Calculated properties

Crystal; Space group; Case; Theory; Remark; Result
Sb4Se3Te3; -; sheet; LDA; -; hole mass (harmonic mean over directions) 0.794 m_e
gallium telluride GaTe; #160; 2D sheet, number of layers: 1; r2SCAN+D3(BJ); -; hole mass (harmonic mean over directions) 2.008 m_e
Hg2Zn3S4Se; #160; -; PBEsol; doubtful: the gap is so narrow that the bands may be inverted; hole mass (harmonic mean over directions) 0.169 m_e
SnGeSSe; #6; 2D sheet, number of layers: 1; LDA; -; hole mass (harmonic mean over directions) 0.340 m_e
tetragonal SrSnO3; -; -; PW91; doubtful; hole mass (harmonic mean over directions) 2.026 m_e
Al3GaSb2As2; #35; -; PBEsol; -; "hole mass (harmonic mean over directions) 0.140 m_e; shear modulus (Hill average) 33.81 GPa; Young's modulus (Hill average) 85.63 GPa; highest zone-centre vibration of the computed cell 353.0 cm⁻¹; energy of mixing from Al3GaSb4 and Al3GaAs4 in the P-43m structure 32.60 meV/atom"
tin oxide SnO; #31; -; rev-vdW-DF2; -; hole mass (harmonic mean over directions) 0.879 m_e
matlockite-type SrFI; -; 2D sheet, 2-layer slab; PBE+D3(BJ); doubtful; hole mass (harmonic mean over directions) 0.689 m_e
NaLiTaNbO6; #146; -; PBEsol; doubtful; hole mass (harmonic mean over directions) 2.969 m_e
2H-GaS; -; 2D sheet, 3-layer slab; PBE+D3; -; hole mass (harmonic mean over directions) 5.538 m_e
NaLiSeS; #156; -; PBE; -; hole mass (harmonic mean over directions) 1.347 m_e
BaSeS; Cc; -; PBEsol; doubtful; hole mass (harmonic mean over directions) 1.294 m_e
Ba2BiSbO4Cl2; #38; -; WC; doubtful; hole mass (harmonic mean over directions) 3.579 m_e
Li2Ga2Te3Se; #42; -; PBEsol; doubtful; hole mass (harmonic mean over directions) 0.663 m_e
ordered Zn0.25Cd0.75Se; #121; 2D sheet, number of layers: 1; LDA; -; hole mass (harmonic mean over directions) 0.643 m_e
In2SiGeO7; Cm; -; PBE+D3(BJ); doubtful; hole mass (harmonic mean over directions) 2.376 m_e
SnGeSi2O8; C2; -; PBE; -; "hole mass (harmonic mean over directions) 3.720 m_e; shear modulus (Hill average) 22.82 GPa; Young's modulus (Hill average) 46.66 GPa; highest zone-centre vibration of the computed cell 1056 cm⁻¹; energy of mixing from GeSiO4 and SnSiO4 in the C2221 structure 1.384 meV/atom"
barium strontium tin oxide Ba3SrSn4O12; #111; -; PBEsol; doubtful; hole mass (harmonic mean over directions) 1.271 m_e
ordered AgCl0.6Br0.4; #71; -; PBE; doubtful; hole mass (harmonic mean over directions) 0.608 m_e
Cs2Ge2I3Br3; Cm; -; LDA; doubtful: the gap is so narrow that the bands may be inverted; hole mass (harmonic mean over directions) 0.036 m_e
lanthanum scandium oxide LaScO3; #167; -; PBEsol; -; "hole mass (harmonic mean over directions) 0.811 m_e; highest zone-centre vibration of the computed cell 690.3 cm⁻¹"
LaGe2TaO8; #119; -; r2SCAN+D3(BJ)-ATM; doubtful; hole mass (harmonic mean over directions) 0.850 m_e
γ-InSe; R3m; sheet, 3 layers; LDA; -; hole mass (harmonic mean over directions) 1.437 m_e
CsKB6H6; #216; -; PBE+D3(BJ); doubtful; hole mass (harmonic mean over directions) 3.663 m_e
YSbO4; #13; -; PBE; doubtful; hole mass (harmonic mean over directions) 2.977 m_e
MoSeTe; #186; -; LDA (VWN); -; hole mass (harmonic mean over directions) 1.171 m_e
MgZn3Si4O12; #5; -; PBEsol; -; "hole mass (harmonic mean over directions) 1.866 m_e; energy of mixing from ZnSiO3 and MgSiO3 in the Ibam structure -2.185 meV/atom"
CaFCl; #156; 2D sheet, number of layers: 1; GLLB-SC; -; hole mass (harmonic mean over directions) 1.779 m_e
CaCdC2O6; R-3; -; PBEsol+D3; -; hole mass (harmonic mean over directions) 1.862 m_e
strontium calcium tin germanide Sr4Ca4Sn3Ge; #6; -; revTPSS; -; hole mass (harmonic mean over directions) 0.351 m_e
MgZnI4; P2/m; sheet, 1 layer; r2SCAN+D3(BJ); -; hole mass (harmonic mean over directions) 0.521 m_e
PbI2; Cmce; sheet, 2 layers; rev-vdW-DF2; doubtful; hole mass (harmonic mean over directions) 1.082 m_e